Computed values

With LAK on r2SCAN geometries, we obtain for an O atom (bonded to 4 Zn; 3.52 Å from the defect) at an O vacancy holding one H (charge +1; as H on metal; the missing O was bonded to 1 In and 2 Zn; nearest metals Zn at 1.8 Å, In at 2.0 Å, Zn at 2.6 Å, Zn at 3.4 Å and Zn at 3.4 Å) in amorphous mixed oxide of indium, gallium and zinc in the atomic proportions 2:1:3 (remark: such values missed their lab check; a learned potential made the glass) a quadrupole coupling C_Q of ¹⁷O of -2.78 MHz. Calculations on an O atom (bonded to 4 In at 2.14 to 2.29 Å) in a-In-Zn-O (cation ratio In:Zn = 5:1) (non-defective cell, melt-quench realization 7) with HSE06 on r2SCAN geometries (remark: such values missed their lab check; a learned potential made the glass) yield a quadrupole coupling C_Q of ¹⁷O of -1.11 MHz. With HSE06 on r2SCAN geometries, we obtain for an O atom (bonded to 4 Zn; 3.89 Å from the defect) at interstitial H (charge -1; as H on metal; nearest metals Zn at 1.8 Å, Ga at 1.8 Å, Zn at 2.2 Å, Zn at 2.5 Å and Zn at 2.7 Å) in amorphous mixed oxide of indium, gallium and zinc in the atomic proportions 1:1:4 (remark: such values missed their lab check; a learned potential made the glass; usually not the lowest form at this charge) a quadrupole coupling C_Q of ¹⁷O of 2.64 MHz. With HSE06 on r2SCAN geometries, we obtain for an O atom (bonded to 2 In and 2 Zn at 1.88 to 2.17 Å) in amorphous In-Zn oxide (In:Zn = 1:5) (defect-free, quenched sample 3) (remark: such values missed their lab check; a learned potential made the glass) a quadrupole coupling C_Q of ¹⁷O of -2.09 MHz. Calculations on an O atom (neighbours Zn at 2.02 Å (which has 4 O), Ga at 2.07 Å (5 O), Zn at 2.10 Å (4 O), In at 2.21 Å (5 O); 3.83 Å from the defect) at an O vacancy (charge +2; the missing O was bonded to 4 Zn; nearest metals Zn at 2.0 Å, Zn at 2.1 Å, Zn at 2.1 Å, Zn at 2.3 Å and Ga at 3.3 Å) in amorphous mixed oxide of indium, gallium and zinc in the atomic proportions 5:1:6 with LAK on r2SCAN geometries (remark: such values missed their lab check; a learned potential made the glass) yield a quadrupole coupling C_Q of ¹⁷O of -2.86 MHz and a field-gradient asymmetry η of 0.66. With DFT (r2SCAN), we obtain for an O atom (bonded to 2 Ga and 1 Zn at 1.86 to 1.95 Å) (the higher in coupling of 2 such) in amorphous Ga-Zn oxide (Ga:Zn = 2:1) (defect-free, quenched sample 5) (remark: such values missed their lab check; a learned potential made the glass) a quadrupole coupling C_Q of ¹⁷O of 5.87 MHz and a field-gradient asymmetry η of 0.42. With DFT (r2SCAN), we obtain for an O atom (bonded to 3 In and 1 Zn at 2.07 to 2.27 Å) in amorphous mixed oxide of indium, gallium and zinc in the atomic proportions 10:1:1 (non-defective cell, melt-quench realization 7) (remark: such values missed their lab check; a learned potential made the glass) a quadrupole coupling C_Q of ¹⁷O of 3.04 MHz and a field-gradient asymmetry η of 0.79. With DFT (r2SCAN), we obtain for an O atom (bonded to 1 In and 2 Ga; 2.31 Å from the defect) at an O vacancy holding two H (charge 0; as two H on metals; the missing O was bonded to 1 In and 2 Ga; nearest metals Ga at 2.0 Å, In at 2.0 Å, Ga at 2.4 Å, Ga at 3.0 Å and Ga at 3.2 Å) in amorphous In-Ga oxide (In:Ga = 1:5) (remark: such values missed their lab check; a learned potential made the glass) a quadrupole coupling C_Q of ¹⁷O of 5.17 MHz and a field-gradient asymmetry η of 0.20. Calculations on an O atom (bonded to 3 Ga; 2.58 Å from the defect) at interstitial H (charge -1; as H on metal; nearest metals Ga at 1.8 Å, In at 1.9 Å, Ga at 2.8 Å, Ga at 3.0 Å and Zn at 3.2 Å) in amorphous mixed oxide of indium, gallium and zinc in the atomic proportions 1:4:1 with HSE06 on r2SCAN geometries (remark: such values missed their lab check; a learned potential made the glass; usually not the lowest form at this charge) yield a quadrupole coupling C_Q of ¹⁷O of 6.48 MHz. Calculations on an O atom (bonded to 4 In at 2.10 to 2.53 Å) in amorphous In2O3 (defect-free, quenched sample 6) with HSE06 on r2SCAN geometries (remark: such values missed their lab check; a learned potential made the glass) yield a quadrupole coupling C_Q of ¹⁷O of 1.31 MHz. Calculations on an O atom (bonded to 2 Ga and 1 Zn at 1.82 to 1.98 Å) in amorphous mixed oxide of indium, gallium and zinc in the atomic proportions 1:3:6 (non-defective cell, melt-quench realization 8) with DFT (r2SCAN) (remark: such values missed their lab check; a learned potential made the glass) yield a quadrupole coupling C_Q of ¹⁷O of 5.54 MHz and a field-gradient asymmetry η of 0.22. With DFT (r2SCAN), we obtain for an O atom (bonded to 3 In and 1 Zn at 2.05 to 2.26 Å) in a-In-Zn-O (cation ratio In:Zn = 2:1) (non-defective cell, melt-quench realization 7) (remark: such values missed their lab check; a learned potential made the glass) a quadrupole coupling C_Q of ¹⁷O of 3.54 MHz and a field-gradient asymmetry η of 0.38. With HSE06 on r2SCAN geometries, we obtain for an O atom (bonded to 3 In and 1 Zn; 3.08 Å from the defect) at an O vacancy (charge +2; the missing O was bonded to 2 In, 1 Ga and 1 Zn; nearest metals In at 2.4 Å, In at 2.5 Å, Ga at 2.6 Å, Zn at 2.9 Å and Zn at 3.0 Å) in amorphous mixed oxide of indium, gallium and zinc in the atomic proportions 3:2:1 (remark: such values missed their lab check; a learned potential made the glass; the sign means little, as η is near 1) a quadrupole coupling C_Q of ¹⁷O of -3.96 MHz. Calculations on an O atom (bonded to 2 Ga and 1 Zn; to 1 In, 2 Ga and 1 Zn without the defect; 2.75 Å from the defect) at an O vacancy holding one H (charge -1; as H on metal; the missing O was bonded to 1 In, 1 Ga and 1 Zn; nearest metals Zn at 1.7 Å, In at 1.9 Å, Ga at 2.3 Å, Ga at 2.6 Å and Ga at 3.1 Å) in am-InGaZnO4 with HSE06 on r2SCAN geometries (remark: such values missed their lab check; a learned potential made the glass; it may ionize in a larger cell; metals trap two of the electrons, and in HSE06 such forms are almost never as stable as charge +1) yield a quadrupole coupling C_Q of ¹⁷O of -3.98 MHz. Calculations on an O atom (bonded to 2 In, 1 Ga and 1 Zn; 3.99 Å from the defect) at an O vacancy with one H 3.9 Å away (charge +1; as H on metal; the missing O was bonded to 1 In and 3 Zn; the metals nearest to the vacant site are Zn at 2.0 Å, Zn at 2.1 Å, Zn at 2.4 Å, In at 2.5 Å and In at 3.0 Å) in amorphous mixed oxide of indium, gallium and zinc in the atomic proportions 3:1:1 with HSE06 on r2SCAN geometries (remark: such values missed their lab check; a learned potential made the glass) yield a quadrupole coupling C_Q of ¹⁷O of 2.38 MHz. Calculations on an O atom (bonded to 1 Ga and 2 Zn; 2.43 Å from the defect) at an O vacancy (charge +2; the missing O was bonded to 1 Ga and 2 Zn; nearest metals Zn at 2.1 Å, Zn at 2.1 Å, Ga at 2.5 Å, Zn at 2.9 Å and Zn at 3.3 Å) in a-Ga-Zn-O (cation ratio Ga:Zn = 1:2) with HSE06 on r2SCAN geometries (remark: such values missed their lab check; a learned potential made the glass; includes a lasting rearrangement of the glass) yield a quadrupole coupling C_Q of ¹⁷O of 5.02 MHz. With DFT (r2SCAN), we obtain for an O atom (bonded to 2 In and 1 Ga; 3.95 Å from the defect) at interstitial H (charge -1; as a hydroxyl; nearest metals In at 2.7 Å, Zn at 2.7 Å, Zn at 2.7 Å, Ga at 2.9 Å and Zn at 3.0 Å) in amorphous mixed oxide of indium, gallium and zinc in the atomic proportions 2:1:2 (remark: such values missed their lab check; a learned potential made the glass; metals trap two of the electrons, and in HSE06 such forms are almost never as stable as charge +1; includes a lasting rearrangement of the glass) a quadrupole coupling C_Q of ¹⁷O of 3.86 MHz and a field-gradient asymmetry η of 0.78. Calculations on an O atom (bonded to 2 Ga and 1 Zn; 3.96 Å from the defect) at interstitial H (charge +1; as a hydroxyl; nearest metals Zn at 2.4 Å, Ga at 2.4 Å, Zn at 2.4 Å, Ga at 2.6 Å and Zn at 3.0 Å) in amorphous Ga-Zn oxide (Ga:Zn = 1:1) with LAK on r2SCAN geometries (remark: such values missed their lab check; a learned potential made the glass) yield a quadrupole coupling C_Q of ¹⁷O of 4.29 MHz. With HSE06 on r2SCAN geometries, we obtain for an O atom (bonded to 3 Ga; 2.31 Å from the defect) at an O vacancy holding one H (charge +1; as H on metal; the missing O was bonded to 3 Ga; nearest metals Ga at 1.9 Å, Ga at 2.2 Å, Ga at 2.6 Å, Ga at 2.7 Å and Ga at 2.9 Å) in am-Ga2O3 (remark: such values missed their lab check; a learned potential made the glass) a quadrupole coupling C_Q of ¹⁷O of 5.35 MHz. Calculations on an O atom (bonded to 2 In and 2 Zn at 1.94 to 2.10 Å) in a-In-Zn-O (cation ratio In:Zn = 1:1) (non-defective cell, melt-quench realization 6) with DFT (r2SCAN) (remark: such values missed their lab check; a learned potential made the glass) yield a quadrupole coupling C_Q of ¹⁷O of -2.08 MHz and a field-gradient asymmetry η of 0.66. With HSE06 on r2SCAN geometries, we obtain for an O atom (bonded to 3 Ga at 1.87 to 2.07 Å) in a-Ga-Zn-O (cation ratio Ga:Zn = 5:1) (non-defective cell, melt-quench realization 6) (remark: such values missed their lab check; a learned potential made the glass) a quadrupole coupling C_Q of ¹⁷O of 4.02 MHz. With HSE06 on r2SCAN geometries, we obtain for an O atom (bonded to 1 In and 2 Ga; 3.98 Å from the defect) at interstitial H (charge -1; as a hydroxyl; nearest metals Ga at 2.4 Å, In at 2.6 Å, Ga at 2.7 Å, Ga at 2.8 Å and Ga at 3.1 Å) in a-In-Ga-O (cation ratio In:Ga = 1:2) (remark: such values missed their lab check; a learned potential made the glass; metals trap two of the electrons, and in HSE06 such forms are almost never as stable as charge +1; includes a lasting rearrangement of the glass) a quadrupole coupling C_Q of ¹⁷O of 5.18 MHz. With HSE06 on r2SCAN geometries, we obtain for an O atom (bonded to 2 In and 2 Zn; 3.90 Å from the defect) (the lower in coupling of 2 such) at an O vacancy with one H 4.1 Å away (charge -1; as H on metal; the missing O was bonded to 1 In and 3 Zn; the metals nearest to the vacant site are In at 1.4 Å, Zn at 1.8 Å, Zn at 2.1 Å, Zn at 2.7 Å and Zn at 3.3 Å) in amorphous In-Zn oxide (In:Zn = 1:3) (remark: such values missed their lab check; a learned potential made the glass; it may ionize in a larger cell; metals trap two of the electrons, and in HSE06 such forms are almost never as stable as charge +1; the sign means little, as η is near 1) a quadrupole coupling C_Q of ¹⁷O of -2.86 MHz. Calculations on an O atom (bonded to 3 In and 1 Ga; 3.89 Å from the defect) at interstitial H (charge +1; as a hydroxyl; nearest metals Ga at 2.2 Å, Ga at 2.5 Å, In at 2.7 Å, In at 2.8 Å and Ga at 2.8 Å) in a-In-Ga-O (cation ratio In:Ga = 2:1) with LAK on r2SCAN geometries (remark: such values missed their lab check; a learned potential made the glass) yield a quadrupole coupling C_Q of ¹⁷O of -3.51 MHz. With DFT (r2SCAN), we obtain for an O atom (bonded to 2 Ga and 1 Zn; 2.81 Å from the defect) at an O vacancy with one H 3.9 Å away (charge -1; as H on metal; the missing O was bonded to 2 Ga and 1 Zn; the metals nearest to the vacant site are Zn at 1.2 Å, Ga at 1.8 Å, Ga at 2.2 Å, Zn at 3.1 Å and Zn at 3.6 Å) in amorphous In-Ga-Zn oxide (In:Ga:Zn = 1:3:2) (remark: such values missed their lab check; a learned potential made the glass; metals trap two of the electrons, and in HSE06 such forms are almost never as stable as charge +1; includes a lasting rearrangement of the glass) a quadrupole coupling C_Q of ¹⁷O of 5.95 MHz and a field-gradient asymmetry η of 0.55. Calculations on an O atom (bonded to 2 In and 2 Zn at 1.92 to 2.40 Å) in amorphous In-Zn oxide (In:Zn = 1:2) (defect-free, quenched sample 7) with HSE06 on r2SCAN geometries (remark: such values missed their lab check; a learned potential made the glass; the sign means little, as η is near 1) yield a quadrupole coupling C_Q of ¹⁷O of 2.95 MHz. Calculations on an O atom (of a hydroxyl; neighbours In at 2.24 Å (which has 6 O), In at 2.40 Å (6 O), In at 2.47 Å (6 O); H at 0.977 Å; 0.98 Å from the defect) at interstitial H (charge +1; as a hydroxyl; nearest metals In at 2.4 Å, In at 2.6 Å, In at 2.6 Å, In at 2.8 Å and In at 2.9 Å) in a-In-Ga-O (cation ratio In:Ga = 3:1) with HSE06 on r2SCAN geometries (remark: such values missed their lab check; a learned potential made the glass) yield a quadrupole coupling C_Q of ¹⁷O of -5.90 MHz and a field-gradient asymmetry η of 0.80. With DFT (r2SCAN), we obtain for an O atom (bonded to 2 In, 1 Ga and 1 Zn; 3.21 Å from the defect) at interstitial H (charge -1; as H on metal; nearest metals In at 1.7 Å, In at 3.0 Å, Ga at 3.1 Å, Ga at 3.3 Å and Ga at 3.6 Å) in amorphous mixed oxide of indium, gallium and zinc in the atomic proportions 2:3:1 (remark: such values missed their lab check; a learned potential made the glass; usually not the lowest form at this charge) a quadrupole coupling C_Q of ¹⁷O of -2.50 MHz and a field-gradient asymmetry η of 0.17. Calculations on an O atom (bonded to 2 In and 2 Ga at 1.91 to 2.42 Å) in amorphous mixed oxide of indium, gallium and zinc in the atomic proportions 1:1:2 (non-defective cell, melt-quench realization 7) with DFT (r2SCAN) (remark: such values missed their lab check; a learned potential made the glass; the sign means little, as η is near 1) yield a quadrupole coupling C_Q of ¹⁷O of 2.96 MHz and a field-gradient asymmetry η of 0.92. Calculations on an O atom (bonded to 2 In and 1 Ga at 1.86 to 2.12 Å) in amorphous In-Ga-Zn oxide (In:Ga:Zn = 4:1:1) (defect-free, quenched sample 7) with HSE06 on r2SCAN geometries (remark: such values missed their lab check; a learned potential made the glass) yield a quadrupole coupling C_Q of ¹⁷O of 4.35 MHz. With HSE06 on r2SCAN geometries, we obtain for an O atom (bonded to 1 In and 3 Zn; 2.91 Å from the defect) at interstitial H (charge -1; as a hydroxyl; nearest metals Zn at 2.5 Å, Zn at 2.8 Å, In at 2.8 Å, In at 2.8 Å and Zn at 2.8 Å) in amorphous mixed oxide of indium, gallium and zinc in the atomic proportions 5:1:3 (remark: such values missed their lab check; a learned potential made the glass; it may ionize in a larger cell; metals trap two of the electrons, and in HSE06 such forms are almost never as stable as charge +1; includes a lasting rearrangement of the glass) a quadrupole coupling C_Q of ¹⁷O of 2.02 MHz. Calculations on an O atom (bonded to 1 In, 1 Ga and 2 Zn; 2.97 Å from the defect) at interstitial H (charge +1; as a hydroxyl; nearest metals Zn at 2.3 Å, Zn at 2.5 Å, Zn at 2.8 Å, Ga at 3.1 Å and Zn at 3.1 Å) in amorphous mixed oxide of indium, gallium and zinc in the atomic proportions 3:1:2 with LAK on r2SCAN geometries (remark: such values missed their lab check; a learned potential made the glass; the sign means little, as η is near 1) yield a quadrupole coupling C_Q of ¹⁷O of 2.92 MHz.